Simulation summary

r2SCAN meta-GGA run on CrB-type nickel monoboride, -4.5% axial strain along [010] at fixed cross-section finished: minimum optical phonon frequency ω_min at the Γ point (imaginary modes negative) = 232.2 cm-1
DFT (PBEsol) run on HfRu4Zn2Ge (P4/mmm) finished: minimum optical phonon frequency ω_min at the Γ point (imaginary modes negative) = 91.65 cm-1, phonon-limited in-plane resistivity ρab at room temperature = 19.64 μΩ-cm, ρc (phonon-limited, 300 K) = 25.00 μΩ-cm, electron-phonon coupling constant λ = 0.375, conduction-electron mean free path at room temperature = 4.249 nm